DFT results

At the r2SCAN+rVV10 level, GaN(10-10), with one F on each top Ga and one H on each top N, after replacing 2.0 N per nm² by 3 F each (0.99 nm² cell) (remark: a rebuilt layer, which a real surface needn't reach) shows a Bader charge before modification (mean), lifted surface Ga bonded to 2 added F of 1.80 e and a mean Bader charge after the modification, lifted surface Ga bonded to 2 F of the added atoms of 2.15 e.

At the r2SCAN+rVV10 level, HF/hexagonal La₂O₃(0001) at 3.3 HF nm⁻², from the clean surface (lateral cell area of 1.20 nm²) (remark: a rebuilt layer, which a real surface needn't reach) shows a ⟨q_Bader⟩ before modification, surface O sites taking up 1 added H of -1.38 e, a mean QTAIM (Bader) atomic charge of surface O in the modified surface, 1 added H attached of -1.32 e, a d_bb(O–La), mean over intact back bonds, before modification, surface O bonded to 1 added H of 2.347 Å and an average backbond length to La after the modification for surface O bound to 1 of the added H (intact backbonds only) of 2.622 Å.

At the r2SCAN+rVV10 level, a rearranged form of hydroxylated tetragonal SrTiO3(001), SrO-ended, with OH that bridge two Sr and lattice OH, after replacing 5.0 OH per nm² by F (1.21 nm² cell) shows a ⟨q_Bader⟩ before modification, surface Ti sites taking up 1 added F of 2.33 e, a mean QTAIM (Bader) atomic charge of surface Ti in the modified surface, 1 added F attached of 2.32 e, a d_bb(Ti–O), mean over intact back bonds, before modification, surface Ti bonded to 1 added F of 1.930 Å and an average backbond length to O after the modification for surface Ti bound to 1 of the added F (intact backbonds only) of 1.923 Å.

At the r2SCAN+rVV10 level, molybdenum (211) surface, bare before adsorption, with 1.0 × 10¹⁴ Br atoms/cm² adsorbed (lateral cell area of 0.97 nm²) (remark: r2SCAN+rVV10's magnetism here may be an artefact) shows a ⟨q_Bader⟩ before modification, surface Mo sites taking up 1 added Br of -0.16 e, a mean QTAIM (Bader) atomic charge of surface Mo in the modified surface, 1 added Br attached of 0.10 e, a mean Mo–Mo back-bond length before modification, for back bonds that stay intact, surface Mo bonded to 1 of the added Br of 2.644 Å and a d_bb(Mo–Mo), mean over intact back bonds, after modification, surface Mo bonded to 1 added Br of 2.673 Å.

At the r2SCAN+rVV10 level, ruthenium (10-10) surface, bare before adsorption, with 4.4 × 10¹⁴ F atoms/cm² adsorbed (lateral cell area of 0.92 nm²) (remark: its electronic state is in doubt; r2SCAN+rVV10's magnetism here may be an artefact) shows a ⟨q_Bader⟩ before modification, surface Ru sites taking up 1 added F of -0.04 e, a mean QTAIM (Bader) atomic charge of surface Ru in the modified surface, 1 added F attached of 0.23 e, a mean Ru–Ru back-bond length before modification, for back bonds that stay intact, surface Ru bonded to 1 of the added F of 2.627 Å and a d_bb(Ru–Ru), mean over intact back bonds, after modification, surface Ru bonded to 1 added F of 2.647 Å.

At the r2SCAN+rVV10 level, fluorinated anatase TiO2(101), with 5.2 terminal F and 5.2 bridging F per nm², after adsorbing 3.4 HF per nm² (lateral cell area of 1.16 nm²) (remark: a rebuilt layer, which a real surface needn't reach) shows a ⟨q_Bader⟩ before modification, surface O sites taking up 1 added H of -1.18 e, a mean QTAIM (Bader) atomic charge of surface O in the modified surface, 1 added H attached of -1.22 e, a d_bb(O–Ti), mean over intact back bonds, before modification, surface O bonded to 1 added H of 1.963 Å and an average backbond length to Ti after the modification for surface O bound to 1 of the added H (intact backbonds only) of 1.968 Å.

According to r2SCAN+rVV10, Si₀.₅Ge₀.₅(100)-p(2×2) buckled dimers + 13.1 F/nm² (adsorbed on the bare surface) (lateral cell area of 1.23 nm²) (remark: a rebuilt layer, which a real surface needn't reach; one random arrangement of the alloy) has a ⟨q_Bader⟩ before modification, surface Si sites taking up 1 added F of 0.12 e, a mean QTAIM (Bader) atomic charge of surface Si in the modified surface, 1 added F attached of 1.00 e, a mean bond length before surface modification of the Si–Ge and Si–Si backbonds that stay unbroken (surface Si that binds 1 of the added F atoms) of 2.391 Å and a bond distance averaged over the intact back bonds from surface Si carrying 1 added F to its Ge and Si neighbors, after modification of 2.399 Å.

According to r2SCAN+rVV10, initially bare α-Al2O3(1-102), after replacing 8.2 O per nm² by S (lateral cell area of 1.22 nm²) (remark: a rebuilt layer, which a real surface needn't reach) has a ⟨q_Bader⟩ before modification, surface Al sites taking up 1 added S of 2.59 e, a mean QTAIM (Bader) atomic charge of surface Al in the modified surface, 1 added S attached of 2.53 e, a d_bb(Al–O), mean over intact back bonds, before modification, surface Al bonded to 1 added S of 1.928 Å and an average backbond length to O after the modification for surface Al bound to 1 of the added S (intact backbonds only) of 1.845 Å.